crystal; system; functional; remark; net growth per cycle (GPC) of Si at 300 °C [atoms/nm²]; net growth per cycle (GPC) of Ti at 300 °C [atoms/nm²]
thermal atomic layer deposition of TiSi2 from TiI4 followed by SiHCl3 and then H2 on the Si/Ti-terminated (131) surface of C54-TiSi2 (indexed with a < b < c); doses: 10 Pa for 2 s then 100 Pa for 10 s then 100 Pa for 10 s, with 5 s purges; a mean-field microkinetic model on RPBE//rev-vdW-DF2 (worse than guessing on published processes); "this model missed its lab check; some by-products' volatility is assumed; etching; that may be false, as this functional puts deposition too far uphill"; -0.31; -0.16